DFT results

## ordered InP0.4Sb0.6 in Immm
SevenNet-l3i5 (machine-learned potential) results
remark: without LO-TO splitting
maximum zone-center phonon frequency (no LO-TO splitting): 185 cm^-1